Simulation summary

## monoclinic AlB2P3O12 (space group C2)
DFT-r2SCAN results
density: 2.62 g/cm^3
E_compound − E_competing phases: 16 meV/atom
energy of cohesion: 5.94 eV atom⁻¹

## monoclinic K2(BF4)F (space group P21/c)
r²SCAN+rVV10 results
calculated band gap Eg: 6.88 eV